DFT results

## Zr3Co4Ga2 (C2/m)
DFT-r2SCAN results
shortest Co–Co distance: 2.24 Å
distance between the nearest cobalt and gallium atoms: 2.40 Å
distance between the nearest zirconium and cobalt atoms: 2.51 Å

## Cu3GaV4O14 (P1)
r2SCAN+U results
ΔE_f: -1.92 eV atom⁻¹

## MnSb4 (C2/m)
r2SCAN+rVV10 results
ΔE_f: 0.00 eV atom⁻¹

## RbPaV2O7 (P4/mmm)
DFT-r2SCAN results
valence-band hole effective mass within the ab plane: 5.2 m₀

## BaHg3Sb (I4mm)
r2SCAN+rVV10 results
average Bader volume of Ba: 29.4 Å3
average Bader volume of Hg: 27.6 Å3
average Bader volume of Sb: 34.9 Å3

## AgCuVO4 (Pnma)
DFT-HSE06 results
calculated minimum direct band gap: 3.01 eV

## Ca3YS4 (Pmmm)
DFT-r2SCAN results
ρ × λ (worst axis): 34.3 ×10⁻¹⁶ Ω m²

## LaCdTl (P6_3/mmc)
DFT-r2SCAN results
width of the photon-energy range with hyperbolic dispersion: 0.00 eV
mean imaginary part of the interband dielectric function from 800 to 2500 nm: 33